Computed values

MN12-L predicts that TaAu2Pd (Pmmn) has an average DOS within approximately ±0.2 eV of the Fermi level of 0.535 states/eV per atom. hybrid DFT (HSE06) predicts that Sn2VTe4 (P-1) has a calculated band gap of 0.0 eV. WC gives W3Si2 (P4/mbm) an average DOS within approximately ±0.2 eV of the Fermi level of 0.572 states/eV per atom. hybrid DFT (HSE06) gives CoRuCu10 (Pm) a calculated band gap of 0.0 eV. DFT (PBEsol) gives CdZnPbO4 (P2/m) a ΔEf of -1.1 eV/atom. DFT (r2SCAN) gives Cd2Zn2Se3Te (P3m1) a strong optical absorption onset E_onset at 10 μm⁻¹ of 2.901 eV, a spectral reflectance at 589 nm of 22.97 %, a 589 nm refractive index of 2.824, an extinction coefficient k at 589 nm of 0.204, a 193 nm refractive index of 1.953 and an extinction coefficient k at 193 nm of 1.875. evGW0@r²SCAN gives carbon dioxide (P42/mnm) (at 4 GPa) a calculated band gap of 10.8 eV. PET-OMAD-S (machine-learned potential) gives Li3AgLu4Se8 (P-3m1) a second-order elastic constant C44 of 23.05 GPa, a Poisson's ratio νH in the Hill approximation of 0.284, a longitudinal wave speed cL in a polycrystal of 3.519 km s⁻¹, a S-wave velocity of the polycrystalline material of 1.934 km s⁻¹ and a Debye characteristic temperature from elastic data of 230.3 K.